DFT results

formula	space group	case	method	remark	result
osmium	P6_3/mmc	unsupported (0001) film with a thickness of 2.38 nm, made, conduction along [1-100] at 300 K, 11 atomic planes thick	r²SCAN	not checked against measurements	conductance per unit width in the ballistic limit (Fermi energy shifted by -0.2 eV) 38.3 G₀/nm; conductance per unit width in the ballistic limit (Fermi energy shifted by -0.1 eV) 37.6 G₀/nm; conductance per unit width in the ballistic limit (Fermi energy shifted by +0.1 eV) 37.5 G₀/nm; conductance per unit width in the ballistic limit (Fermi energy shifted by +0.2 eV) 37.5 G₀/nm
wurtzite Ga0.75Sc0.25N with In on 12.5% of the cation sites	-	stress-free, one quasi-random Ga30Sc12In6N48 cell	r2SCAN+rVV10	-	cell volume per cation 24.96 Å³; lattice parameter ratio c/a 1.590; average internal parameter u 0.3835
amorphous InGaZnO4 (a-InGaZnO4)	-	In atom (bonded to 5 O; 3.20 Å from the defect) at an O vacancy (charge 0; the missing O was bonded to 2 Ga and 1 Zn; nearest metals In at 2.1 Å, Zn at 2.1 Å, Ga at 2.2 Å, Ga at 2.9 Å and In at 3.2 Å)	r²SCAN	not checked against measurements; a learned potential made the glass; with the core hole its sign may differ	initial-state In 1s core-level binding energy shift relative to the In average in the defect-free film 0.17 eV; initial-state indium 1s core-electron binding energy minus that of the same atom without the defect 0.01 eV
excess Ru atom in non-crystalline Si2N2O	-	net charge +1, Fermi energy at midgap, cell average over ground-state sites	r2SCAN+rVV10 on r2SCAN geometries	not checked against measurements; a learned potential made the glass; the guest binds to a flaw of the glass in some cells; the glass settled further in some cells	solution energy relative to bulk Ru 3.49 eV; insertion energy relative to an isolated Ru atom -3.18 eV
hydrolysis of the Si–O bond in the SiO2 cluster model Si(OH)3-OSiH3 by H2O in aqueous solution	-	extra explicit H2O: 2, medium: pure water, mechanism: associative	DLPNO-CCSD(T)/CBS//B3LYP-D4 plus ωB97M-V/SMD solvation	this method missed its lab check	effective activation Gibbs energy at 25 °C (maximum rise above the lowest preceding minimum, reactants included) 107.0 kJ mol⁻¹; log10 of the Eyring rate constant per bond (s⁻¹) in pure water at 25 °C -6.0
Ir(111) with a quarter monolayer of O adsorbed at fcc hollows in a (2×2) pattern	-	O atom (in C5MoO5; bonded to C; O-C 1.13 Å) of reacted Mo(CO)6 (split into C5MoO5 (on Ir and O) and CO (on Ir)), adsorption density 0.98 nm⁻²	RPBE ΔSCF on r2SCAN+rVV10 geometries	not checked against measurements; other products may be lower; a charge-transfer final state, so the main line may lie higher	shift in oxygen 1s binding energy, referred to the vacuum level by adding the adsorbate-free surface's work function, from that of oxygen bonded to carbon in molybdenum hexacarbonyl vapor -1.47 eV
a-SiO2 terminated by OH at an areal density of 4.1 nm⁻²	-	band of the antisymmetric C-H stretch of CH3 bonded to N (the 3rd highest in wavenumber of 3 such; 2 modes per cell) at the reacting site after the step O-H* + O-Hf(C5H5)(NMe2)2* → (O)2Hf(C5H5)(NMe2)* + HNMe2 (earlier: HfCp(NMe2)3 binds at O-H and loses NMe2 as HNMe2), 1.5 nm² per periodic cell	PBEsol	not checked against measurements; one small patch, and a learned potential made the glass; the product may have lower forms; rough, from few k-points	infrared band strength per cell, summed over the two in-plane axes 98 km/mol
cubic boron monoarsenide	F-43m	Sb at the B position, neutral charge state	HSE06	rough, as its electronic state depends on the k-points; rough, as an atom is too loosely held to be harmonic; the force constants are rough	minimum principal value of the onsite force-constant tensor Φii of the antimony atom 15.2 eV/Å²; Sb self-force constant in the principal direction of intermediate stiffness 17.4 eV/Å²; Sb self-force constant along the stiffest principal axis 17.4 eV/Å²